Within harmonic transition-state theory on RPBE//rev-vdW-DF2, H loss from adsorbed SiH3CH3 to give SiH2CH3* and H* on the Ni/Si termination of NiSi(111) after preadsorption of 5.2 CH3/nm² (supercell area of 1.16 nm²) (remark: DFT didn't follow the whole path; the reactant is unbound in this method, so this means little) is found to have a log10 k_fwd (s⁻¹) at 200 °C of -1.3, a log10 k_fwd (s⁻¹) at 300 °C of 0.7 and a log10 k_fwd (s⁻¹) at 400 °C of 2.1.

Within harmonic transition-state theory on r2SCAN+rVV10//rev-vdW-DF2, the reaction Hf(CH3O)(MeCp)* → Hf(MeCp)* + CH3O* on Si-terminated HfSi(210) (axes b < c < a) (remark: the same calculation in rev-vdW-DF2 missed its lab check on barriers) is found to have a log10 k_fwd (s⁻¹) at 200 °C of -6.9, a log10 k_fwd (s⁻¹) at 300 °C of -3.4, a log10 k_fwd (s⁻¹) at 400 °C of -0.9 and a common logarithm of the rate constant of the back reaction in s⁻¹ per site, at 300 °C and unit coverages of 5.9.

Within harmonic transition-state theory on optB88-vdW//rev-vdW-DF2, Cl loss from adsorbed Al(CH3)2Cl to give Al(CH3)2* and Cl* on the Al/Co termination of CoAl(110) after preadsorption of 3.3 CH2CHCH2/nm² (supercell area of 0.91 nm²) (remark: the same calculation in rev-vdW-DF2 missed its lab check on clean surfaces' barriers; the barrier may be too high, as the path starts above the reactants' lowest state; the layer rearranges into a higher form than its reference, and a lower one may exist; no saddle, and the path may rise further; may be too fast, as any rise to the separated fragments isn't counted) is found to have a log10 k_fwd (s⁻¹) at 200 °C of 6.6, a log10 k_fwd (s⁻¹) at 300 °C of 7.6, a log10 k_fwd (s⁻¹) at 400 °C of 8.3 and a log10(reaction probability per collision from the gas) at 300 °C, site blocking by the layer ignored of 0.0.

Within harmonic transition-state theory on optB88-vdW//rev-vdW-DF2, the reaction AlCl* → Al* + Cl* on the Al/Ru-terminated RuAl(110) surface (remark: the same calculation in rev-vdW-DF2 missed its lab check on barriers) is found to have a log10 k_fwd (s⁻¹) at 200 °C of 5.5, a log10 k_fwd (s⁻¹) at 300 °C of 6.7, a log10 k_fwd (s⁻¹) at 400 °C of 7.5, a common logarithm of the rate constant of the back reaction in s⁻¹ per site, at 300 °C and unit coverages of 10.6 and a log10 of the reactive sticking probability at 300 °C of 0.0.

CH3N(C)CHCHO* → CH3N(C)CHCO* + H* on Co(0001) was studied in harmonic transition-state theory on r2SCAN+rVV10//rev-vdW-DF2 (remark: the same calculation in rev-vdW-DF2 missed its lab check on barriers), where its log10 k_fwd (s⁻¹) at 200 °C equals 6.0, its log10 k_fwd (s⁻¹) at 300 °C equals 7.1, its log10 k_fwd (s⁻¹) at 400 °C equals 7.9 and its common logarithm of the rate constant of the back reaction in s⁻¹ per site, at 300 °C and unit coverages equals 3.1.

Within harmonic transition-state theory on RPBE//rev-vdW-DF2, the reaction Ta((CH3)3CN)(N(CH3)2)2(NH)* + H* → Ta((CH3)3CN)(N(CH3)2)(NH)* + HN(CH3)2* on N-terminated ε-TaN(10-11) is found to have a log10 of the forward rate constant in site⁻¹ s⁻¹ at 200 °C and unit coverages of -13.3, a log10 of the forward rate constant in site⁻¹ s⁻¹ at 300 °C and unit coverages of -8.8, a log10 of the forward rate constant in site⁻¹ s⁻¹ at 400 °C and unit coverages of -5.6 and a common logarithm of the rate constant of the back reaction in s⁻¹ per site, at 300 °C and unit coverages of -14.9.

Ir(acac)3* -> Ir(acac)2* + acac* on Ir(111), acac precoverage 1.9 per nm² (1.61 nm² cell, acac: acetylacetonate) was studied in harmonic transition-state theory on rev-vdW-DF2 (remark: this method missed its lab check on clean surfaces' barriers; an adsorbed state may be short-lived; the barrier may be too high, as the path starts above the reactants' lowest state; DFT didn't follow the whole path; may be too fast, as any rise to the separated fragments isn't counted), where its log10 k_fwd (s⁻¹) at 200 °C equals -12.1, its log10 k_fwd (s⁻¹) at 300 °C equals -8.4 and its log10 k_fwd (s⁻¹) at 400 °C equals -5.8.

Within harmonic transition-state theory on RPBE//rev-vdW-DF2, the step CH3OH* + Br* → CH3O* + HBr* on Mo(321) with a preadsorbed Br coverage of 6.3 nm⁻² (supercell area of 1.11 nm²) is found to have a log10 of the forward rate constant in site⁻¹ s⁻¹ at 200 °C and unit coverages of 5.0, a log10 of the forward rate constant in site⁻¹ s⁻¹ at 300 °C and unit coverages of 6.4, a log10 of the forward rate constant in site⁻¹ s⁻¹ at 400 °C and unit coverages of 7.3 and a common logarithm of the rate constant of the back reaction in s⁻¹ per site, at 300 °C and unit coverages of 6.4.

the SiH2Cl2* → SiHCl2* + H* step on Co/Si-terminated CoSi(100) carrying 0.6 preadsorbed 1,4-diisopropyl-1,4-diazabutadiene (iPr-dad) ligands per nm² (1.56 nm² cell, iPr-dad: 1,4-diisopropyl-1,4-diazabutadiene) was studied in harmonic transition-state theory on r2SCAN+rVV10//rev-vdW-DF2 (remark: the same calculation in rev-vdW-DF2 missed its lab check on clean surfaces' barriers; the energy of spin polarization is rev-vdW-DF2's; an adsorbed state may be short-lived; the slab's lower magnetic state isn't used), where its log10 k_fwd (s⁻¹) at 200 °C equals 10.3, its log10 k_fwd (s⁻¹) at 300 °C equals 10.8 and its log10 k_fwd (s⁻¹) at 400 °C equals 11.2.

the reaction Ru(EtCp)(dmpd)* → Ru(EtCp)* + dmpd* on Ru(10-15) (dmpd: 2,4-dimethylpentadienyl) was studied in harmonic transition-state theory on rev-vdW-DF2 (remark: this method missed its lab check on barriers), where its log10 k_fwd (s⁻¹) at 200 °C equals 10.9, its log10 k_fwd (s⁻¹) at 300 °C equals 11.3 and its log10 k_fwd (s⁻¹) at 400 °C equals 11.6.

the surface reaction CC(O)CHC(C)O* → CCCHC(C)O* + O* over η2-CuAl(001) (Al/Cu termination, b < c < a setting) was studied in harmonic transition-state theory on rev-vdW-DF2 (remark: this method missed its lab check on barriers; the surface itself rearranges), where its log10 k_fwd (s⁻¹) at 200 °C equals 3.5, its log10 k_fwd (s⁻¹) at 300 °C equals 5.2, its log10 k_fwd (s⁻¹) at 400 °C equals 6.5 and its common logarithm of the rate constant of the back reaction in s⁻¹ per site, at 300 °C and unit coverages equals -3.5.

Within harmonic transition-state theory on rev-vdW-DF2, the reaction NiCl2* + BH2* → NiCl* + BH2Cl* on Ni(111) (remark: this method missed its lab check on barriers; only an estimate, as no saddle converged) is found to have a log10 of the forward rate constant in site⁻¹ s⁻¹ at 200 °C and unit coverages of 6.7, a log10 of the forward rate constant in site⁻¹ s⁻¹ at 300 °C and unit coverages of 7.6, a log10 of the forward rate constant in site⁻¹ s⁻¹ at 400 °C and unit coverages of 8.3 and a common logarithm of the rate constant of the back reaction in s⁻¹ per site, at 300 °C and unit coverages of 12.6.

Within harmonic transition-state theory on rev-vdW-DF2, the reaction Ti(CH3)2(NH3)Cp2* → Ti(CH3)(NH3)Cp2* + CH3* on N/Ti-terminated TiN(100) (remark: this method missed its lab check on barriers) is found to have a log10 k_fwd (s⁻¹) at 200 °C of 7.3, a log10 k_fwd (s⁻¹) at 300 °C of 8.4, a log10 k_fwd (s⁻¹) at 400 °C of 9.2 and a common logarithm of the rate constant of the back reaction in s⁻¹ per site, at 300 °C and unit coverages of 5.9.

Within harmonic transition-state theory on RPBE//rev-vdW-DF2, the cyclo[CH(SiH)CHCHCHCH](a) → cyclo[CH(Si)CHCHCHCH](a) + H(a) step on a Mo5Si3(110) slab with Si termination is found to have a log10 k_fwd (s⁻¹) at 200 °C of 4.9, a log10 k_fwd (s⁻¹) at 300 °C of 6.2, a log10 k_fwd (s⁻¹) at 400 °C of 7.2 and a common logarithm of the rate constant of the back reaction in s⁻¹ per site, at 300 °C and unit coverages of 4.3.

the reaction CoH(PF3)* → CoH* + PF3* on Co/Si-terminated CoSi2(110) was studied in harmonic transition-state theory on r2SCAN+rVV10//rev-vdW-DF2 (remark: the same calculation in rev-vdW-DF2 missed its lab check on barriers), where its log10 k_fwd (s⁻¹) at 200 °C equals 8.1, its log10 k_fwd (s⁻¹) at 300 °C equals 8.9, its log10 k_fwd (s⁻¹) at 400 °C equals 9.5 and its common logarithm of the rate constant of the back reaction in s⁻¹ per site, at 300 °C and unit coverages equals 2.7.

Within harmonic transition-state theory on RPBE//rev-vdW-DF2, the decomposition of adsorbed WOF to adsorbed WF and adsorbed O on silicon-terminated tetragonal WSi2(112) with 9.6 preadsorbed oxygen atoms per square nanometer (supercell area of 1.24 nm²) (remark: the surface itself rearranges; the layer rearranges into a higher form than its reference, and a lower one may exist; the layer has a lower arrangement that the search missed; the barrier may be too high, as the path starts above the reactants' lowest state; the saddle has no imaginary mode on a rigid slab; the search may have missed a lower arrangement of the layer; may include a further rebuilding of the surface; the barrier may be too low, as DFT didn't follow the whole path) is found to have a log10 k_fwd (s⁻¹) at 200 °C of -8.6, a log10 k_fwd (s⁻¹) at 300 °C of -4.8 and a log10 k_fwd (s⁻¹) at 400 °C of -2.2.